Calculated properties

With MACE-MPA-0 (machine-learned potential), we obtain for Ru$_2$Ni$_2$Cu (space group C2/m, #12) (ε$_{biax}$ = -0.8% in the (100) plane) a strain energy per atom of 1.665 meV atom⁻¹ and an average in-plane normal stress (+ tensile, − compressive) of -2.687 GPa.